{"compound": "interstitial H in amorphous InGaZnO4 (cooled at 3 K/ps)", "system": "charge +1, as a hydroxyl whose O is bonded to Ga at 2.03 Å, In at 2.26 Å, Zn at 2.38 Å, with the next O 2.64 Å from H", "method": "DFT-r2SCAN", "remark": "a learned potential made the glass; this method's wavenumbers just missed their lab check", "harmonic vibrational frequency of the O-H stretch [1/cm]": 3714, "O–H distance [Å]": 0.968, "Bader atomic charge of H [e]": 0.57}